TaNb14Rh [P4/mmm], neutral Nb vacancy (site 1 of 5), 32-atom cell / HSE06 hybrid DFT / electronic density of states near the Fermi level (within about 0.4 eV): 0.943 states/eV per atom
HfTiAsP [P-6m2], Zr substituting for Hf, 1 in 8 / HSE06 hybrid DFT / electronic density of states near the Fermi level (within about 0.4 eV): 0.263 states/eV per atom
YSi3 [I4/mmm], Sn substituting for Si (site 2 of 2), 1 in 24 / v2-sregTM / electronic density of states near the Fermi level (within about 0.4 eV): 0.367 states/eV per atom
Hf2Ta2Se7Te [Pm] / rev-vdW-DF2 / electronic density of states near the Fermi level (within about 0.4 eV): 0.384 states/eV per atom